Computed values

* amorphous ternary oxide containing gallium and zinc in a mole ratio of 1 to 1, Ga atom (bonded to 4 O; 3.50 Å from the defect) at an O vacancy holding one H (charge -1; as H on metal; the missing O was bonded to 1 Ga and 3 Zn; nearest metals Ga at 1.5 Å, Zn at 1.7 Å, Zn at 1.8 Å, Zn at 2.0 Å and Ga at 3.3 Å): r2SCAN meta-GGA (remark: such values missed their lab check; a learned potential made the glass; metals trap two of the electrons, and in HSE06 such forms are almost never as stable as charge +1) gallium-71 quadrupolar coupling C_Q 13.3 MHz, η (EFG) 0.50
* low-density amorphous InGaZnO$_4$ (4.75 g/cm³), Ga atom (bonded to 4 O at 1.83 to 1.93 Å), quenched structure 6, no defects: r²SCAN with semicore states (remark: such values missed their lab check; a learned potential made the glass) gallium-71 quadrupolar coupling C_Q 24.9 MHz
* Ga$_2$O$_3$ in the amorphous phase, Ga atom (bonded to 5 O; 3.47 Å from the defect) at an O vacancy (charge +2; the missing O was bonded to 3 Ga; nearest metals Ga at 1.7 Å, Ga at 2.0 Å, Ga at 2.0 Å, Ga at 3.0 Å and Ga at 3.5 Å): LAK on r²SCAN geometries (remark: such values missed their lab check; a learned potential made the glass; includes a lasting rearrangement of the glass) gallium-71 quadrupolar coupling C_Q -20.7 MHz
* non-crystalline In–Ga–Zn oxide with [In]:[Ga]:[Zn] = 1:3:6, Ga atom (neighbours O at 1.82, 1.84 and 1.85 Å; H at 1.70 Å; nearest metal Zn at 2.95 Å; 1.7 Å from the defect) at an O vacancy holding one H (charge +1; as H on metal; the missing O was bonded to 1 In, 1 Ga and 2 Zn; nearest metals Ga at 1.9 Å, Zn at 2.0 Å, Zn at 2.4 Å, In at 2.8 Å and Zn at 3.6 Å): LAK on r²SCAN geometries (remark: such values missed their lab check; a learned potential made the glass) gallium-71 quadrupolar coupling C_Q 25.3 MHz, η (EFG) 0.16
* non-crystalline In–Ga–Zn oxide with [In]:[Ga]:[Zn] = 2:1:1, Ga atom (bonded to 5 O; 2.44 Å from the defect) at an O vacancy holding two H (charge +2; as one H on metal and a hydroxyl; the missing O was bonded to 4 In; nearest metals In at 2.0 Å, In at 2.3 Å, In at 2.4 Å, In at 2.7 Å and In at 3.6 Å): r2SCAN meta-GGA (remark: such values missed their lab check; a learned potential made the glass) gallium-71 quadrupolar coupling C_Q 18.1 MHz, η (EFG) 0.67
* amorphous Ga-Zn oxide (Ga:Zn = 1:2), Ga atom (bonded to 4 O; 3.66 Å from the defect) at an O vacancy holding one H (charge +1; as H on metal; the missing O was bonded to 2 Ga and 2 Zn; nearest metals Ga at 1.7 Å, Zn at 2.5 Å, Zn at 2.7 Å, Zn at 3.4 Å and Ga at 3.6 Å): r2SCAN meta-GGA (remark: such values missed their lab check; a learned potential made the glass; includes a lasting rearrangement of the glass) gallium-71 quadrupolar coupling C_Q 29.6 MHz, η (EFG) 0.84
* amorphous ternary oxide containing gallium and zinc in a mole ratio of 5 to 1, Ga atom (bonded to 5 O at 1.87 to 1.94 Å), quenched structure 1, no defects: r²SCAN with semicore states (remark: such values missed their lab check; a learned potential made the glass) gallium-71 quadrupolar coupling C_Q 13.4 MHz
* amorphous ternary oxide containing indium and gallium in a mole ratio of 1 to 1, Ga atom (neighbours O at 1.85, 1.90, 1.95 and 2.02 Å; H at 1.68 Å; nearest metal In at 3.11 Å; 1.68 Å from the defect) at an O vacancy holding one H (charge +1; as H on metal; the missing O was bonded to 1 In and 3 Ga; nearest metals Ga at 1.8 Å, In at 2.0 Å, Ga at 2.5 Å, Ga at 2.7 Å and Ga at 3.0 Å): r2SCAN meta-GGA (remark: such values missed their lab check; a learned potential made the glass) gallium-71 quadrupolar coupling C_Q -20.3 MHz, η (EFG) 0.82
* non-crystalline In–Ga–Zn oxide with [In]:[Ga]:[Zn] = 2:2:1, Ga atom (bonded to 4 O; 3.43 Å from the defect) at interstitial H (charge -1; as a hydroxyl; nearest metals Ga at 2.7 Å, In at 2.7 Å, In at 2.8 Å, In at 2.9 Å and In at 3.1 Å): r2SCAN meta-GGA (remark: such values missed their lab check; a learned potential made the glass; metals trap two of the electrons, and in HSE06 such forms are almost never as stable as charge +1) gallium-71 quadrupolar coupling C_Q -14.0 MHz, η (EFG) 0.06
* non-crystalline In–Ga–Zn oxide with [In]:[Ga]:[Zn] = 1:4:1, Ga atom (bonded to 4 O at 1.82 to 1.90 Å) (the 2nd highest in coupling of 3 such), quenched structure 1, no defects: HSE06 on r²SCAN geometries (remark: such values missed their lab check; a learned potential made the glass) gallium-71 quadrupolar coupling C_Q -13.1 MHz
* amorphous ternary oxide containing indium and gallium in a mole ratio of 1 to 5, Ga atom (bonded to 4 O; 3.75 Å from the defect) at an O vacancy holding one H (charge -1; as H on metal; the missing O was bonded to 3 Ga; nearest metals Ga at 1.6 Å, In at 1.8 Å, Ga at 2.1 Å, Ga at 3.1 Å and Ga at 3.4 Å): r2SCAN meta-GGA (remark: such values missed their lab check; a learned potential made the glass; metals trap two of the electrons, and in HSE06 such forms are almost never as stable as charge +1; the sign means little, as η is near 1) gallium-71 quadrupolar coupling C_Q 17.6 MHz, η (EFG) 0.99
* non-crystalline In–Ga–Zn oxide with [In]:[Ga]:[Zn] = 1:3:2, Ga atom (bonded to 4 O; 3.06 Å from the defect) at an O vacancy holding two H (charge +2; as one H on metal and a hydroxyl; the missing O was bonded to 2 Ga and 1 Zn; nearest metals Ga at 1.7 Å, Zn at 1.9 Å, Ga at 2.5 Å, Ga at 3.1 Å and In at 3.5 Å): HSE06 on r²SCAN geometries (remark: such values missed their lab check; a learned potential made the glass) gallium-71 quadrupolar coupling C_Q 13.2 MHz